| Formula | System | Theory | Remark | Result |
|---|---|---|---|---|
| clean (110) surface of RuAl | surface Al atom (bonded to 6 Ru and 4 Al, and to Al of the adsorbate; 0.1 Å below the adsorbate-free surface's top heavy atom) beside intact adsorbed AlMeCl2, adsorbed at a surface density of 1.00 × 10¹⁴ per cm² | PBEsol ΔSCF on r2SCAN+rVV10 geometries | its lab check passed, but had no case like this; at best metastable, as a reacted form is lower | Al 2p3/2 binding energy shift relative to the substrate peak 0.17 eV |
| F/a-Al₂O₃ at 7.2 F atoms nm⁻² | surface Al atom (bonded to 2 F and 2 O, and to Cl of the adsorbate; 0.1 Å below the adsorbate-free surface's top heavy atom) beside intact adsorbed BCl3, adsorbed at a surface density of 0.90 × 10¹⁴ per cm² | HSE06 ΔSCF on r2SCAN+rVV10 geometries | its lab check passed, but had no case like this; one small patch, and a learned potential made the glass; the surface is metastable, as it has a lower form; partly dissociated, with a bond stretched by over 18%; at best metastable, as a reacted form is lower; a bond of the surface opens | Al 2p3/2 binding energy shift relative to the substrate peak 0.15 eV |
| NH₂/H-terminated AlN(10-10) (one NH₂ on each top-layer Al, one H on each top-layer N) | Al atom (in CH3AlCl; bonded to C and Cl, and to 2 N of the surface) of the adsorbed product of the step N-H* + AlMe2Cl → N-AlMeCl* + CH4, adsorbed at a surface density of 1.08 × 10¹⁴ per cm² | HSE06 ΔSCF on r2SCAN+rVV10 geometries | its lab check passed, but had no case like this; the product may have lower forms | Al 2p3/2 binding energy shift relative to the substrate peak 0.61 eV |
| dehydrated amorphous SiO₂ surface exposing strained silicon atoms and bearing 1.4 free OH groups per square nanometer | Al atom (bonded to 2 C and Cl, and to O of the surface) of intact adsorbed AlMe2Cl, adsorbed at a surface density of 0.69 × 10¹⁴ per cm² | HSE06 ΔSCF on r2SCAN+rVV10 geometries | not checked against measurements; one small patch, and a learned potential made the glass; the surface is metastable, as it has a lower form; at best metastable, as a reacted form is lower | Al 2p3/2 core-level shift (CLS) referenced to Al coordinated by 2 C and Cl in the free AlMe2Cl molecule -0.68 eV |